Simulation summary

Pd3Pt gate on amorphous Al2O3 by r2SCAN with HSE06 band edges (remark: a learned potential made the glass; doubtful) -> barrier height ΦBp 3.25 eV
cubic GaAs(110)/rocksaline MgMoN2(10-12) heterojunction by r2SCAN+rVV10 with HSE06 band edges -> valence band lineup (film measured from the substrate) -0.493 eV, conduction band lineup (film measured from the substrate) -0.466 eV
I-42d CuAlS2(101) on Pca21 HfO2(210) by r2SCAN+rVV10 -> work of separation W_sep 1.95 J/m2, shortest interfacial contact distance 1.80 Å, interfacial dipole energy 1.71 eV
Pnma BaCu2S2(100) on C2221 BaNb2O6(010) by r2SCAN+rVV10 with HSE06 band edges -> valence band lineup (film measured from the substrate) 3.73 eV, conduction band lineup (film measured from the substrate) 1.42 eV
α-Ti3SiC2(0001) grown on cubic InP(110), fit 3 by r2SCAN+rVV10 (remark: this method failed a lab check: work of separation) -> work of separation W_sep 2.93 J/m2
In0.625Ga0.375As0.875P0.125/InxAl1−xP (x = 0.875) heterojunction on InP(001) by HSE06 + SOC -> conduction band lineup (second layer measured from the first layer) 0.480 eV, valence band lineup (first layer measured from the second layer) 0.434 eV, calculated band gap Eg of the first layer 0.659 eV, calculated band gap Eg of the second layer 1.57 eV
cubic ScAs(100) grown on cubic AlP(100) by r2SCAN+rVV10 -> shortest interfacial contact distance 2.68 Å, interfacial dipole energy -0.903 eV
ordered Hf0.5Zr0.5 in P-6m2, no. 187 by r2SCAN -> calculated bandgap 0.0 eV